Simulation summary

r2SCAN run on amorphous InGaZnO_x (In/Ga/Zn molar ratio 1/1/2), Ga atom (bonded to 4 O; 2.93 Å from the defect) at an O vacancy holding one H (charge +1; as H on metal; the missing O was bonded to 1 In, 1 Ga and 2 Zn; nearest metals Zn at 1.9 Å, Zn at 1.9 Å, In at 2.3 Å, Ga at 2.9 Å and Ga at 3.6 Å) (remark: such values missed their lab check; a learned potential made the glass) finished: C_Q(⁷¹Ga) = 32.0 MHz, EFG asymmetry parameter η = 0.30
HSE06 on r2SCAN geometries run on InGaZnO4 (amorphous, low density, 4.75 g/cm³), Ga atom (bonded to 4 O at 1.82 to 1.88 Å), quenched sample no. 1, free of defects (remark: such values missed their lab check; a learned potential made the glass) finished: C_Q(⁷¹Ga) = -13.9 MHz
LAK on r2SCAN geometries run on amorphous Ga2O3, Ga atom (bonded to 4 O; 3.39 Å from the defect) at interstitial H (charge +1; as a hydroxyl; nearest metals Ga at 2.4 Å, Ga at 2.5 Å, Ga at 3.0 Å, Ga at 3.3 Å and Ga at 3.4 Å) (remark: such values missed their lab check; a learned potential made the glass) finished: C_Q(⁷¹Ga) = 21.1 MHz
LAK on r2SCAN geometries run on amorphous InGaZnO_x (In/Ga/Zn molar ratio 1/3/6), Ga atom (bonded to 4 O; 2.91 Å from the defect) at interstitial H (charge -1; as a hydroxyl; nearest metals Zn at 2.4 Å, Ga at 2.4 Å, Zn at 2.6 Å, Ga at 2.9 Å and Zn at 3.2 Å) (remark: such values missed their lab check; a learned potential made the glass; it may ionize in a larger cell; metals trap two of the electrons, and in HSE06 such forms are almost never as stable as charge +1) finished: C_Q(⁷¹Ga) = 10.8 MHz
HSE06 on r2SCAN geometries run on amorphous InGaZnO_x (In/Ga/Zn molar ratio 3/2/1), Ga atom (bonded to 4 O; 3.93 Å from the defect) (the lower in coupling of 2 such) at an O vacancy holding one H (charge +1; as H on metal; the missing O was bonded to 3 In and 1 Ga; nearest metals Ga at 2.1 Å, In at 2.2 Å, In at 2.3 Å, In at 2.6 Å and Zn at 3.6 Å) (remark: such values missed their lab check; a learned potential made the glass) finished: C_Q(⁷¹Ga) = 25.1 MHz
LAK on r2SCAN geometries run on amorphous InGaZnO_x (In/Ga/Zn molar ratio 2/1/1), Ga atom (bonded to 5 O; 3.89 Å from the defect) at an O vacancy holding two H (charge 0; as two H on metals; the missing O was bonded to 3 In and 1 Zn; nearest metals In at 2.0 Å, In at 2.2 Å, In at 2.3 Å, Zn at 3.1 Å and Ga at 3.6 Å) (remark: such values missed their lab check; a learned potential made the glass) finished: C_Q(⁷¹Ga) = 18.5 MHz
r2SCAN run on amorphous In-Ga oxide (In:Ga = 1:1), Ga atom (bonded to 4 O; to 5 O without the defect; 3.03 Å from the defect) at interstitial H (charge +1; as a hydroxyl; nearest metals In at 2.7 Å, In at 2.7 Å, In at 2.7 Å, Ga at 3.0 Å and In at 3.3 Å) (remark: such values missed their lab check; a learned potential made the glass) finished: C_Q(⁷¹Ga) = -16.7 MHz, EFG asymmetry parameter η = 0.58
HSE06 on r2SCAN geometries run on amorphous InGaZnO_x (In/Ga/Zn molar ratio 1/3/2), Ga atom (bonded to 4 O; 3.80 Å from the defect) at interstitial H (charge -1; as a hydroxyl; nearest metals Ga at 2.4 Å, Zn at 2.6 Å, In at 2.9 Å, Zn at 3.0 Å and Zn at 3.0 Å) (remark: such values missed their lab check; a learned potential made the glass; metals trap two of the electrons, and in HSE06 such forms are almost never as stable as charge +1; includes a lasting rearrangement of the glass) finished: C_Q(⁷¹Ga) = -14.1 MHz
HSE06 on r2SCAN geometries run on a-In-Ga-O (cation ratio In:Ga = 1:5), Ga atom (bonded to 5 O; 2.82 Å from the defect) at interstitial H (charge -1; as H on metal; nearest metals Ga at 1.7 Å, Ga at 1.8 Å, Ga at 2.3 Å, Ga at 2.8 Å and In at 3.3 Å) (remark: such values missed their lab check; a learned potential made the glass; usually not the lowest form at this charge) finished: C_Q(⁷¹Ga) = -20.5 MHz
LAK on r2SCAN geometries run on a-Ga-Zn-O (cation ratio Ga:Zn = 2:1), Ga atom (bonded to 5 O and 1 H; to 5 O without the defect; 1.76 Å from the defect) at interstitial H (charge -1; as H on metal; nearest metals Ga at 1.7 Å, Ga at 1.8 Å, Ga at 3.2 Å, Ga at 3.3 Å and Ga at 3.6 Å) (remark: such values missed their lab check; a learned potential made the glass; usually not the lowest form at this charge; includes a lasting rearrangement of the glass) finished: C_Q(⁷¹Ga) = 11.2 MHz
LAK on r2SCAN geometries run on a-In-Ga-O (cation ratio In:Ga = 2:1), Ga atom (bonded to 4 O; 2.37 Å from the defect) at interstitial H (charge -1; as a hydroxyl; nearest metals Ga at 2.4 Å, In at 2.4 Å, Ga at 2.4 Å, In at 2.7 Å and Ga at 2.7 Å) (remark: such values missed their lab check; a learned potential made the glass; the structure isn't a minimum in HSE06; metals trap two of the electrons, and in HSE06 such forms are almost never as stable as charge +1) finished: C_Q(⁷¹Ga) = 23.3 MHz
HSE06 on r2SCAN geometries run on amorphous InGaZnO_x (In/Ga/Zn molar ratio 5/1/3), Ga atom (bonded to 4 O at 1.81 to 1.91 Å), quenched sample no. 2, free of defects (remark: such values missed their lab check; a learned potential made the glass) finished: C_Q(⁷¹Ga) = 20.5 MHz